First-principles data

[PBEsol on HSE06 geometries] In-terminated InP(001)/HfO2 heterostructure, model's 32 In atoms bonded to four P in the InP in a stack (remark: atoms' shifts narrowly missed their lab check; one small model of the interface): avg. initial-state In 3d CLS vs. mean BE in the InP interior = 0.00 eV, lowest initial-state shift ΔE_B of the In 3d level relative to its mean in the interior of the InP = -0.11 eV, max. initial-state In 3d CLS (vs. InP-interior average) = 0.15 eV
[r²SCAN+rVV10] Si0.5Ge0.5(100)-(2×1), with one F on each dimer atom, etch step (*GeF)(*Si)2SiF + HF(g) → (*GeF)(*Si)SiF2 + *SiH (HF breaking the Si-Si back bond), at the Si that starts bonded to F at 1.60, Si at 2.35, Si at 2.36 and Ge at 2.47 Å, whose 2.36 Å bond breaks, 1.22 nm² cell (remark: one random arrangement of the alloy): newly formed Si–F bond distance in the product state = 1.58 Å, newly formed Si–H bond distance in the product state = 1.49 Å
[B3LYP-D4/C-PCM] intermediate in the aqueous cleavage of the Si-N bond of Si(NH2)2(OH)-N(SiH3)2 (a cluster model of silicon nitride) by OH⁻, 3 further explicit waters, etchant at 1 mol/L, associative path; at this point: adduct: d(Si–N) for the bond to the leaving group = 1.787 Å
[ωB97M-V//r²SCAN+rVV10] AsMe3 adsorbed on hydroxylated α-Al2O3(0001), with 15.3 bridging OH per nm², coverage 0.73 per nm², intact (remark: not checked against measurements): E_ads (negative for stable adsorption) = -0.54 eV
[RPBE on PBEsol geometries] copper (No. 225), Ru solute substituting for Cu at the edge dislocation with Burgers vector 1/2⟨110⟩, Burgers vector 1/2⟨110⟩, line along ⟨112⟩, glide plane (111), one defect per 8.7 Å of line (remark: the same calculation in r2SCAN missed its lab check): E_b to the dislocation, positive if attractive = -0.01 eV
[r²SCAN ΔSCF] amorphous InGaZnO_x (In/Ga/Zn molar ratio 1/3/6), O atom (neighbours Ga at 1.79 Å (which has 4 O), Zn at 1.89 Å (4 O), Zn at 1.92 Å (3 O); 2.54 Å from the defect) at interstitial H (charge -1; as H on metal; nearest metals Zn at 1.7 Å, Zn at 1.7 Å, Ga at 2.6 Å, Zn at 2.7 Å and Ga at 3.0 Å) (remark: not checked against measurements; a learned potential made the glass; usually not the lowest form at this charge; without the cell's charged background, about 0.2 eV higher per unit of positive charge): O 1s core-level binding energy shift relative to the O average in the defect-free film = -0.20 eV
[transition-state theory on r²SCAN+rVV10] amorphous Si3N4 with 4.3 NH2 and 4.3 NH per nm², MoO2Cl2 adsorbed on a full inhibitor layer of benzotriazole (bound by benzotriazole + NH2* → C6H4N3* + NH3; 3.4 per nm²), less one molecule per cell,, 1.16 nm² cell, gas at 10 Pa (remark: not checked against measurements; one patch of a glass that a learned potential made; the slab has a lower form; with estimated vibrations): log10(equilibrium coverage) of the molecularly adsorbed species at 400 °C, as a fraction of sites and with reactions neglected = -5.2
[r²SCAN on r²SCAN+rVV10 geometries] normal-density amorphous SiO2 generated by bond switching, reaction Si-O + NH3 → Si-NH2 + H-O of one molecule with one Si-O bond, lowest found in a search over such bonds (remark: the same calculation in r2SCAN+rVV10 missed its lab check on reaction energies; the glass is a bond-switching model): Δ_rE relative to the infinitely separated molecule and glass, negative if exoergic = -0.22 eV